| Compound | Space group | Functional | Opposite-spin valence band edge below the VBM [eV] | Energy of the other spin channel's band edge above the conduction band minimum [eV] |
|---|---|---|---|---|
| Mn₅O₉F | P1 | r2SCAN+U+rVV10 | 1.20 | 1.03 |
| WSrLiF₈ | I4̄ | r2SCAN+U | 2.46 | 0.46 |
| CoRb₂F₆ | Fm3̄m | r2SCAN+U | 0.43 | 0.40 |
| Cs3PuBr6 | P21/c | r2SCAN+U | 1.15 | 1.71 |
| Fe₂Ti₃WP₆O₂₄ | P1 | r2SCAN+U | 2.49 | 0.13 |
| VCrIn₂O₆ | R3 | r2SCAN+U | 1.95 | 0.18 |
| CuLa₃O₆ | Cmc2₁ | r²SCAN | 0.34 | 3.40 |
| EuSHI | P6₃mc | r2SCAN+rVV10 | 2.96 | 0.32 |
| YCs₃F₇ | Cm | r²SCAN | 0.02 | 5.74 |
| GaCu₂F₆ | Pnnm | r2SCAN+U | 1.99 | 1.56 |
| Fe₅SnP₆O₂₄ | R3 | r2SCAN+U | 1.07 | 1.03 |
| NpNaK₂F₆ | P2₁/c | r2SCAN+U | 5.02 | 0.16 |
| ZnMn3Cr8S16 | R3m | r²SCAN | 0.14 | 0.03 |
| Mn(SO₄)(OH)·2H₂O | P2₁/c | r2SCAN+U+rVV10 | 0.87 | 2.31 |
| Fr2RbEuCl6 | R-3m | r2SCAN+rVV10 | 0.35 | 3.97 |
| Mn₅CoO₁₂ | C2/m | r2SCAN+U+rVV10 | 0.14 | 0.08 |